Compound  System  Functional  Remark  Si 2p core-level shift relative to the mean binding energy inside defect-free Si [eV]  Si 2p binding energy shift due to initial-state effects, relative to the line averaged over the silicon interior before the defect is introduced [eV]  Final-state component of the Si 2p CLS (vs. defect-free Si interior average) [eV]
SiO2 on Si(001)  Si atom (bonded to 3 O at 1.64 to 1.66 Å and 1 Si at 2.32 Å; 1.4 Å from the defect's centre; 4.1 Å into the amorphous SiO2 from the interface) at an O vacancy (charge 0; 5.3 Å into the amorphous SiO2 from the interface) in a stack  PBEsol ΔSCF on HSE06 geometries  atoms' shifts narrowly missed their lab check; one small model of the interface; the frozen core made Si's shifts 12% too large in test molecules; includes this model's interface dipole  3.09  1.16  1.93